DFT results

Cs2Rb2TeSe in Imma was studied in optB88-vdW (remark: doubtful: it includes the strain energy of another functional's geometry), where its excess enthalpy over a mechanical mixture of P4/nmm CsRbTe and P4/nmm CsRbSe equals 5.160 meV/atom.